DFT results

* one iridium atom on an unsupported hexagonal BN monolayer with a 21.8° tilt boundary of five- and seven-membered rings, with N-N bonds: r2SCAN+rVV10 (remark: not checked against measurements; the highest hop lies on one face, not in the crossing) barrier to pass through the sheet from its deepest site 2.15 eV
* Ga single atom on pristine 1T-phase PtS2 monolayer, free-standing: RPBE on r2SCAN+rVV10 geometries (remark: not checked against measurements) barrier to pass through the sheet from its deepest site 3.63 eV
* single titanium adatom on suspended monolayer MoSe2 (1H polytype) without defects: r2SCAN+rVV10 (remark: not checked against measurements; assumes that the spin changes freely; a lower state that displaces an atom of the sheet isn't counted) barrier to pass through the sheet from its deepest site 1.28 eV
* one rhodium atom on an unsupported 1H-MoTe2 monolayer with a pair of tellurium vacancies stacked directly above one another in the two faces: RPBE on r2SCAN+rVV10 geometries (remark: not checked against measurements; leaving the opening costs more) barrier to pass through the sheet from its deepest site 0.42 eV
* one Mo atom on free-standing pristine monolayer GaSe: r2SCAN+rVV10 (remark: not checked against measurements; the top is a crossing of two electronic states; assumes that the spin changes freely) barrier to pass through the sheet from its deepest site 2.64 eV
* lone iridium adatom on suspended monolayer 1H-WSe2 with a tungsten monovacancy: rev-vdW-DF2 on r2SCAN+rVV10 geometries (remark: not checked against measurements; leaving the opening costs more) barrier to pass through the sheet from its deepest site 4.40 eV
* Ti single atom on pristine 1T-phase PtS2 monolayer, free-standing: HSE06+rVV10 on r2SCAN+rVV10 geometries (remark: not checked against measurements; may not be converged) barrier to pass through the sheet from its deepest site 2.39 eV
* single Ni atom on freestanding GaS monolayer with one S vacancy in the top S layer: HSE06+rVV10 on r2SCAN+rVV10 geometries (remark: not checked against measurements) barrier to pass through the sheet from its deepest site 2.86 eV
* one aluminum atom on an unsupported 1H-MoS2 monolayer with two neighbouring columns of sulfur removed: r2SCAN+rVV10 (remark: not checked against measurements; leaving the opening costs more) barrier to pass through the sheet from its deepest site 1.25 eV
* single rhenium adatom on suspended monolayer MoSe2 (1H polytype) without defects: rev-vdW-DF2 on r2SCAN+rVV10 geometries (remark: not checked against measurements) barrier to pass through the sheet from its deepest site 1.28 eV
* one titanium atom on an unsupported, defect-free monolayer of InSe: r2SCAN+rVV10 (remark: not checked against measurements; the highest hop lies on one face, not in the crossing; assumes that the spin changes freely; a lower state that displaces an atom of the sheet isn't counted) barrier to pass through the sheet from its deepest site 1.05 eV
* Al adatom on suspended graphene with a double vacancy in which 4 of the edge carbons are substituted by O: r2SCAN+rVV10 (remark: not checked against measurements) barrier to pass through the sheet from its deepest site 1.61 eV
* lone antimony adatom on suspended monolayer 1H-MoS2 with a molybdenum monovacancy: rev-vdW-DF2 on r2SCAN+rVV10 geometries (remark: not checked against measurements; assumes that the spin changes freely; leaving the opening costs more) barrier to pass through the sheet from its deepest site 2.39 eV
* single Cu atom on freestanding InSe monolayer with one Se vacancy in the top Se layer: rev-vdW-DF2 on r2SCAN+rVV10 geometries (remark: not checked against measurements; leaving the opening costs more) barrier to pass through the sheet from its deepest site 0.98 eV
* single Mg atom on freestanding InSe monolayer with one Se vacancy in the top Se layer: HSE06+rVV10 on r2SCAN+rVV10 geometries (remark: not checked against measurements; leaving the opening costs more; a lower state that displaces an atom of the sheet isn't counted) barrier to pass through the sheet from its deepest site 0.89 eV
* single Rh atom on freestanding GaSe monolayer with one Se vacancy in the top Se layer: RPBE on r2SCAN+rVV10 geometries (remark: not checked against measurements; leaving the opening costs more) barrier to pass through the sheet from its deepest site 3.44 eV
* one Cr atom on free-standing monolayer 1H-MoS2 with a 21.8° tilt boundary of pentagons and heptagons, with S-S bonds: r2SCAN+rVV10 (remark: not checked against measurements; assumes that the spin changes freely; leaving the opening costs more) barrier to pass through the sheet from its deepest site 1.42 eV
* one rhodium atom on an unsupported, defect-free monolayer of GaS: r2SCAN+rVV10 (remark: not checked against measurements; may not be converged) barrier to pass through the sheet from its deepest site 2.58 eV
* single Pd atom on freestanding InSe monolayer with one Se vacancy in the top Se layer: r2SCAN+rVV10 (remark: not checked against measurements) barrier to pass through the sheet from its deepest site 2.25 eV
* single aluminum adatom on suspended monolayer MoTe2 (1H polytype) without defects: RPBE on r2SCAN+rVV10 geometries (remark: not checked against measurements) barrier to pass through the sheet from its deepest site 1.75 eV
* Cr single atom + V_S(top) + V_S(bottom), nearest pair, in free-standing 1T-PtS2 monolayer: RPBE on r2SCAN+rVV10 geometries (remark: not checked against measurements; may not be converged; the empty opening is metastable; the highest hop lies on one face, not in the crossing; leaving the opening costs more; a lower state that displaces an atom of the sheet isn't counted) barrier to pass through the sheet from its deepest site 0.77 eV
* single scandium adatom on suspended monolayer MoTe2 (1H polytype) without defects: r2SCAN+rVV10 (remark: not checked against measurements; assumes that the spin changes freely) barrier to pass through the sheet from its deepest site 2.51 eV
* one gold atom on an unsupported, defect-free monolayer of GaS: RPBE on r2SCAN+rVV10 geometries (remark: not checked against measurements) barrier to pass through the sheet from its deepest site 2.07 eV
* one Ru atom on free-standing pristine monolayer 1T-PtSe2: RPBE on r2SCAN+rVV10 geometries (remark: not checked against measurements; may not be converged) barrier to pass through the sheet from its deepest site 1.40 eV
* isolated Mo atom on suspended defect-free single-layer 2H-MoS2, strained 4% biaxially in tension: r2SCAN+rVV10 (remark: not checked against measurements; may not be converged; assumes that the spin changes freely) barrier to pass through the sheet from its deepest site 1.77 eV
* lone tungsten adatom on suspended monolayer 1H-MoTe2 with a molybdenum monovacancy: RPBE on r2SCAN+rVV10 geometries (remark: not checked against measurements; leaving the opening costs more) barrier to pass through the sheet from its deepest site 7.54 eV
* single Pt atom on free-standing monolayer 1H-MoS2 with a V_MoS3 vacancy complex (one Mo and three neighbouring S, cut from the upper face): rev-vdW-DF2 on r2SCAN+rVV10 geometries (remark: not checked against measurements; leaving the opening costs more) barrier to pass through the sheet from its deepest site 1.69 eV
* one Fe atom on free-standing monolayer GaS with one S vacancy in the upper face: RPBE on r2SCAN+rVV10 geometries (remark: not checked against measurements; leaving the opening costs more) barrier to pass through the sheet from its deepest site 2.85 eV
* lone iridium adatom on suspended monolayer 1H-TaS2 with a tantalum monovacancy: r2SCAN+rVV10 on rev-vdW-DF2 geometries (remark: not checked against measurements; leaving the opening costs more; noisy, as this method makes the sheet falsely magnetic) barrier to pass through the sheet from its deepest site 4.72 eV
* one Pt atom on free-standing pristine monolayer GaSe: RPBE on r2SCAN+rVV10 geometries (remark: not checked against measurements) barrier to pass through the sheet from its deepest site 2.07 eV
* one Au atom on free-standing 1L 1H-MoS2 with a 21.8°-misoriented 5-7 tilt boundary with S-S bonds: r2SCAN+rVV10 (remark: not checked against measurements) barrier to pass through the sheet from its deepest site 1.17 eV
* one Rh atom on free-standing pristine monolayer 1T-PtS2: r2SCAN+rVV10 (remark: not checked against measurements; may not be converged) barrier to pass through the sheet from its deepest site 2.41 eV